First-principles data

formula	symmetry	theory	remark	ΔH_mix relative to Co₂CuAl (I4/mmm) and Co₂AgAl (I4/mmm) [meV atom⁻¹]	νH	polycrystalline longitudinal elastic wave velocity vl [km s⁻¹]	vt (polycrystal) [km s⁻¹]	θD from elastic constants [K]
orthorhombic Co₄CuAgAl₂	Cmmm	PBEsol	doubtful: it relaxed to a cell whose proportions differ from the given one's by over 8%	5.702	0.347	5.543	2.681	392.1